formula & space group & theory & magnetization M [μB per atom] \\
\hline
SrYO$_{2}$ & Pca2$_{1}$ & r2SCAN & 0.00 \\
Ta$_{4}$O$_{5}$ & P4$_{2}$/nmc & r2SCAN & 0.00 \\